amorphous In-Ga mixed oxide with a molar In-to-Ga ratio of 3:1, O atom (bonded to 1 In and 2 Ga; 3.45 Å from the defect) at an O vacancy (charge 0; the missing O was bonded to 1 In and 2 Ga; nearest metals Ga at 1.6 Å, Ga at 1.9 Å, In at 2.0 Å, Ga at 3.2 Å and In at 3.2 Å)
functional: DFT-r2SCAN
remark: such values missed their lab check; a learned potential made the glass
quadrupole coupling C_Q of ¹⁷O: 6.08 MHz
field-gradient asymmetry η: 0.16

reduced-density amorphous InGaZnO$_4$ (ρ = 5.24 g cm⁻³), O atom (neighbours Ga at 1.90 Å (which has 4 O), Ga at 1.96 Å (3 O), Ga at 1.99 Å (4 O); 2.03 Å from the defect) at an O vacancy (charge 0; the missing O was bonded to 2 Ga and 1 Zn; nearest metals Ga at 1.7 Å, Ga at 1.8 Å, Zn at 1.9 Å, Zn at 2.9 Å and Zn at 3.6 Å)
functional: DFT-r2SCAN
remark: such values missed their lab check; a learned potential made the glass; the sign means little, as η is near 1
quadrupole coupling C_Q of ¹⁷O: -6.00 MHz
field-gradient asymmetry η: 0.91

In$_2$O$_3$ (amorphous), O atom (bonded to 4 In; 3.76 Å from the defect) at an O vacancy holding two H (charge +2; as one H on metal and a hydroxyl; the missing O was bonded to 4 In; nearest metals In at 2.0 Å, In at 2.1 Å, In at 2.7 Å, In at 2.8 Å and In at 3.8 Å)
functional: HSE06 on r2SCAN geometries
remark: such values missed their lab check; a learned potential made the glass
quadrupole coupling C_Q of ¹⁷O: -3.12 MHz

amorphous multicomponent oxide with In, Ga and Zn cations in a mole ratio of 1:3:6, O atom (bonded to 2 Ga and 2 Zn; 2.50 Å from the defect) at an O vacancy holding one H (charge -1; as H on metal; the missing O was bonded to 2 Ga and 2 Zn; nearest metals Ga at 1.8 Å, Ga at 2.2 Å, Zn at 2.4 Å, Zn at 2.6 Å and Zn at 2.9 Å)
functional: DFT-r2SCAN
remark: such values missed their lab check; a learned potential made the glass; metals trap two of the electrons, and in HSE06 such forms are almost never as stable as charge +1
quadrupole coupling C_Q of ¹⁷O: 2.43 MHz
field-gradient asymmetry η: 0.88

amorphous multicomponent oxide with In, Ga and Zn cations in a mole ratio of 5:1:6, O atom (bonded to 2 In and 1 Ga; 2.90 Å from the defect) at interstitial H (charge +1; as a hydroxyl; nearest metals In at 2.6 Å, In at 2.6 Å, In at 2.7 Å, In at 2.8 Å and Zn at 3.5 Å)
functional: HSE06 on r2SCAN geometries
remark: such values missed their lab check; a learned potential made the glass; includes a lasting rearrangement of the glass
quadrupole coupling C_Q of ¹⁷O: 5.91 MHz

amorphous multicomponent oxide with In, Ga and Zn cations in a mole ratio of 1:3:2, O atom (bonded to 1 In, 1 Ga and 1 Zn at 1.91 to 2.02 Å), quenched structure 1, no defects
functional: LAK on r2SCAN geometries
remark: such values missed their lab check; a learned potential made the glass
quadrupole coupling C_Q of ¹⁷O: 4.82 MHz

amorphous In-Ga-Zn oxide (In:Ga:Zn = 2:1:1), O atom (bonded to 3 In; 3.80 Å from the defect) at an O vacancy holding two H (charge +2; as one H on metal and a hydroxyl; the missing O was bonded to 2 In and 2 Zn; nearest metals Zn at 1.9 Å, In at 2.2 Å, In at 2.2 Å, Zn at 2.6 Å and Zn at 3.5 Å)
functional: DFT-r2SCAN
remark: such values missed their lab check; a learned potential made the glass
quadrupole coupling C_Q of ¹⁷O: 4.60 MHz
field-gradient asymmetry η: 0.73

amorphous In-Ga-Zn oxide (In:Ga:Zn = 3:1:2), O atom (bonded to 2 In and 1 Ga; 2.88 Å from the defect) at interstitial H (charge -1; as H on metal; nearest metals Zn at 1.7 Å, In at 1.9 Å, Ga at 2.4 Å, Zn at 3.2 Å and In at 3.3 Å)
functional: DFT-r2SCAN
remark: such values missed their lab check; a learned potential made the glass; usually not the lowest form at this charge
quadrupole coupling C_Q of ¹⁷O: 4.41 MHz
field-gradient asymmetry η: 0.55

amorphous multicomponent oxide with In, Ga and Zn cations in a mole ratio of 3:2:1, O atom (bonded to 3 In and 1 Zn at 2.09 to 2.22 Å), quenched structure 1, no defects
functional: LAK on r2SCAN geometries
remark: such values missed their lab check; a learned potential made the glass
quadrupole coupling C_Q of ¹⁷O: 3.42 MHz

amorphous multicomponent oxide with In, Ga and Zn cations in a mole ratio of 1:1:2, O atom (bonded to 1 Ga and 2 Zn; 3.18 Å from the defect) at interstitial H (charge -1; as a hydroxyl; nearest metals Zn at 2.3 Å, Zn at 2.4 Å, In at 2.5 Å, Ga at 2.6 Å and Ga at 2.8 Å)
functional: LAK on r2SCAN geometries
remark: such values missed their lab check; a learned potential made the glass; it may ionize in a larger cell; metals trap two of the electrons, and in HSE06 such forms are almost never as stable as charge +1; the sign means little, as η is near 1
quadrupole coupling C_Q of ¹⁷O: 3.72 MHz

amorphous In-Ga mixed oxide with a molar In-to-Ga ratio of 1:5, O atom (bonded to 1 In and 2 Ga at 1.82 to 2.10 Å), quenched structure 1, no defects
functional: HSE06 on r2SCAN geometries
remark: such values missed their lab check; a learned potential made the glass
quadrupole coupling C_Q of ¹⁷O: 5.03 MHz

amorphous In-Zn mixed oxide with a molar In-to-Zn ratio of 5:1, O atom (bonded to 3 In and 1 Zn; 2.85 Å from the defect) at an O vacancy holding two H (charge 0; as two H on metals; the missing O was bonded to 4 In and 1 Zn; nearest metals Zn at 1.7 Å, In at 2.4 Å, In at 2.6 Å, In at 2.7 Å and In at 2.7 Å)
functional: HSE06 on r2SCAN geometries
remark: such values missed their lab check; a learned potential made the glass; the sign means little, as η is near 1
quadrupole coupling C_Q of ¹⁷O: 2.29 MHz

amorphous In-Ga-Zn oxide (In:Ga:Zn = 1:4:1), O atom (bonded to 2 In and 1 Ga at 1.85 to 2.14 Å), defect-free, quenched sample 2
functional: LAK on r2SCAN geometries
remark: such values missed their lab check; a learned potential made the glass
quadrupole coupling C_Q of ¹⁷O: 4.78 MHz

amorphous multicomponent oxide with In, Ga and Zn cations in a mole ratio of 3:1:1, O atom (bonded to 3 In and 1 Zn; 3.09 Å from the defect) at an O vacancy holding two H (charge 0; as two H on metals; the missing O was bonded to 3 In; nearest metals In at 2.0 Å, In at 2.2 Å, In at 2.5 Å, Zn at 2.6 Å and In at 3.6 Å)
functional: DFT-r2SCAN
remark: such values missed their lab check; a learned potential made the glass; the sign means little, as η is near 1
quadrupole coupling C_Q of ¹⁷O: 1.91 MHz
field-gradient asymmetry η: 0.91

amorphous multicomponent oxide with In, Ga and Zn cations in a mole ratio of 2:2:1, O atom (bonded to 3 Ga; 2.56 Å from the defect) at interstitial H (charge -1; as H on metal; nearest metals Zn at 1.7 Å, Ga at 1.7 Å, Ga at 3.1 Å, Ga at 3.4 Å and Zn at 3.5 Å)
functional: LAK on r2SCAN geometries
remark: such values missed their lab check; a learned potential made the glass; usually not the lowest form at this charge
quadrupole coupling C_Q of ¹⁷O: 6.11 MHz

amorphous multicomponent oxide with In, Ga and Zn cations in a mole ratio of 2:1:2, O atom (bonded to 2 In and 1 Ga; 2.67 Å from the defect) at interstitial H (charge +1; as a hydroxyl; nearest metals In at 2.6 Å, In at 2.7 Å, Zn at 2.7 Å, Zn at 2.8 Å and Zn at 3.0 Å)
functional: DFT-r2SCAN
remark: such values missed their lab check; a learned potential made the glass
quadrupole coupling C_Q of ¹⁷O: 5.79 MHz
field-gradient asymmetry η: 0.11

amorphous multicomponent oxide with In, Ga and Zn cations in a mole ratio of 4:2:3, O atom (bonded to 2 In, 1 Ga and 1 Zn; 2.60 Å from the defect) at interstitial H (charge -1; as H on metal; nearest metals In at 1.8 Å, Zn at 1.8 Å, Ga at 2.8 Å, In at 2.9 Å and Zn at 3.0 Å)
functional: LAK on r2SCAN geometries
remark: such values missed their lab check; a learned potential made the glass; usually not the lowest form at this charge
quadrupole coupling C_Q of ¹⁷O: 2.50 MHz

amorphous In-Zn mixed oxide with a molar In-to-Zn ratio of 1:1, O atom (bonded to 1 In and 3 Zn; 3.00 Å from the defect) at an O vacancy (charge 0; the missing O was bonded to 1 In and 3 Zn; nearest metals Zn at 1.5 Å, Zn at 1.7 Å, Zn at 1.7 Å, Zn at 2.7 Å and In at 3.0 Å)
functional: LAK on r2SCAN geometries
remark: such values missed their lab check; a learned potential made the glass; it may ionize in a larger cell; includes a lasting rearrangement of the glass
quadrupole coupling C_Q of ¹⁷O: 2.23 MHz

amorphous Ga-Zn mixed oxide with a molar Ga-to-Zn ratio of 1:1, O atom (bonded to 3 Ga at 1.83 to 2.00 Å), quenched structure 1, no defects
functional: HSE06 on r2SCAN geometries
remark: such values missed their lab check; a learned potential made the glass
quadrupole coupling C_Q of ¹⁷O: 5.96 MHz

amorphous In-Ga mixed oxide with a molar In-to-Ga ratio of 1:2, O atom (bonded to 1 In and 2 Ga; 2.94 Å from the defect) at an O vacancy holding two H (charge +2; as one H on metal and a hydroxyl; the missing O was bonded to 1 In and 2 Ga; nearest metals Ga at 1.8 Å, In at 2.1 Å, Ga at 2.2 Å, In at 3.3 Å and Ga at 3.6 Å)
functional: LAK on r2SCAN geometries
remark: such values missed their lab check; a learned potential made the glass; the structure isn't a minimum in HSE06
quadrupole coupling C_Q of ¹⁷O: 4.17 MHz

amorphous multicomponent oxide with In, Ga and Zn cations in a mole ratio of 10:1:1, O atom (bonded to 4 In; 3.33 Å from the defect) at interstitial H (charge -1; as a hydroxyl; nearest metals Ga at 2.4 Å, In at 2.4 Å, Zn at 2.6 Å, In at 2.8 Å and In at 3.1 Å)
functional: LAK on r2SCAN geometries
remark: such values missed their lab check; a learned potential made the glass; metals trap two of the electrons, and in HSE06 such forms are almost never as stable as charge +1; includes a lasting rearrangement of the glass
quadrupole coupling C_Q of ¹⁷O: 1.49 MHz

amorphous multicomponent oxide with In, Ga and Zn cations in a mole ratio of 1:1:4, O atom (bonded to 1 In and 2 Zn; 3.24 Å from the defect) at an O vacancy (charge +2; the missing O was bonded to 1 In, 1 Ga and 1 Zn; nearest metals In at 2.2 Å, Zn at 2.3 Å, Ga at 2.8 Å, Zn at 3.1 Å and Zn at 3.4 Å)
functional: HSE06 on r2SCAN geometries
remark: such values missed their lab check; a learned potential made the glass
quadrupole coupling C_Q of ¹⁷O: 4.54 MHz

amorphous In-Zn mixed oxide with a molar In-to-Zn ratio of 1:5, O atom (bonded to 2 In and 2 Zn; 3.02 Å from the defect) at an O vacancy holding two H (charge 0; as two H on metals; the missing O was bonded to 3 In; nearest metals In at 2.0 Å, In at 2.3 Å, In at 2.8 Å, Zn at 3.5 Å and Zn at 3.6 Å)
functional: HSE06 on r2SCAN geometries
remark: such values missed their lab check; a learned potential made the glass
quadrupole coupling C_Q of ¹⁷O: -3.25 MHz

amorphous Ga-Zn mixed oxide with a molar Ga-to-Zn ratio of 5:1, O atom (bonded to 1 Ga and 2 Zn; 3.59 Å from the defect) at interstitial H (charge +1; as a hydroxyl; nearest metals Zn at 2.4 Å, Ga at 2.6 Å, Ga at 2.6 Å, Zn at 2.8 Å and Zn at 2.8 Å)
functional: DFT-r2SCAN
remark: such values missed their lab check; a learned potential made the glass
quadrupole coupling C_Q of ¹⁷O: 6.28 MHz
field-gradient asymmetry η: 0.02